DFT results

orthorhombic Sb4S3Se3 (space group Pmn2_1)
functional: SevenNet-0+D3(BJ) (machine-learned potential)
lowest zone-center optical phonon frequency (negative if imaginary): 19.38 cm⁻¹